DFT results

compound; space group; case; method; remark; surface energy per unit area [J/m^2]
TiPd7; I4/mmm; (100) surface, 7.7 Å film; hybrid DFT (HSE06); doubtful: it includes the strain energy of another functional's geometry; 1.63
Co4Ni (010); #71; 3.5 Å film; PBEsol+SOC; -; 2.83
full-Heusler Ba2AuSb (110); -; 5.7 Å film; DFT (r2SCAN); -; 0.48
ScHfAg (001); #62; 12.0 Å film; WC; doubtful: it includes the strain energy of another functional's geometry; 2.17
La2NiGa6; Fm-3m; (110) surface, 9.4 Å film; DFT (PBEsol); -; 1.19
WPt12 (001); #204; 11.1 Å film; hybrid DFT (HSE06); doubtful: it includes the strain energy of another functional's geometry; 1.90
Sr2Mg6Sn3; P-62m; (10-10) surface, 14.9 Å film; PET-MAD-S 1.6 (machine-learned potential); -; 0.63
ScPd4Ga2Al (10-10); #166; 3.8 Å film; hybrid DFT (HSE06); doubtful: it includes the strain energy of another functional's geometry; 1.40
TiGe (001); #63; 12.8 Å film; vdW-DF2; doubtful: it includes the strain energy of another functional's geometry; 0.94
Sr3Ga4 (100); #71; 6.4 Å film; DFT (r2SCAN); -; 0.80
YRuSn2 (001); #63; 11.0 Å film; DFT (r2SCAN); -; 1.21
ScInZnSe3 (010); #11; 7.8 Å film; DFT (PBEsol); -; 0.46
Ga3BN2P2; P3m1; (11-20) surface, 5.0 Å film; DFT (r2SCAN); -; 0.75
Sn4PSe3; I4/mmm; (100) surface, 11.6 Å film; DFT (PBEsol); -; 0.26
KNa2Sb (110); #225; 13.6 Å film; hybrid DFT (HSE06); doubtful: it includes the strain energy of another functional's geometry; 0.39
Fr2AgAuCl6; I4/mmm; (100) surface, 7.2 Å film; HISS; doubtful: it includes the strain energy of another functional's geometry; 0.10
Au2Ag7Ga2 (010); #12; 8.0 Å film; HISS; doubtful: it includes the strain energy of another functional's geometry; 1.09
Pt2NiCuAl6 (11-20); #156; 8.3 Å film; DFT (PBEsol); -; 1.58
Y3Sb2S; P-3m1; (11-20) surface, 12.5 Å film; PET-OMat-S (machine-learned potential); -; 0.90
CdAl4Sb4S; R3m; (11-20) surface, 4.3 Å film; hybrid DFT (HSE06); -; 0.46
NbRhSb (110); #216; 6.5 Å film; hybrid DFT (HSE06); doubtful: it includes the strain energy of another functional's geometry; 1.24
MgPt5Al2 (100); #139; 4.0 Å film; DFT (r2SCAN); -; 1.72
MgZrPdAg (110); #216; 18.6 Å film; TM; doubtful: it includes the strain energy of another functional's geometry; 1.59
LaPtAs (11-20); #187; 8.7 Å film; N12; -; 1.17
V8Mo; I4/mmm; (100) surface, 13.4 Å film; hybrid DFT (HSE06); doubtful: it includes the strain energy of another functional's geometry; 2.64
Zr2InAl (100); #139; 8.6 Å film; DFT (PBEsol); -; 1.52
Pd4Cu3In2 (010); #12; 8.1 Å film; optB88-vdW; doubtful: it includes the strain energy of another functional's geometry; 1.46
Pd3Ni2; C2/c; (001) surface, 8.6 Å film; MEAM (force field); -; 1.42
ScRu2Ga2 (100); #127; 14.1 Å film; DFT (r2SCAN); -; 2.14
TlCdInBr6; P312; (11-20) surface, 14.0 Å film; SG4; doubtful: it includes the strain energy of another functional's geometry; 0.08
BaAg2Al2 (100); #129; 4.6 Å film; DFT (r2SCAN); -; 0.75
CoPtNi3Al3 (110); #99; 6.0 Å film; DFT (r2SCAN); -; 2.01